Sc1 Zn2 in P6/mmm was studied in HSE06, where its average DOS within approximately ±0.2 eV of the Fermi level equals 0.443 states/eV per atom and its Fermi-surface average of v_F equals 6.714 10⁵ m/s.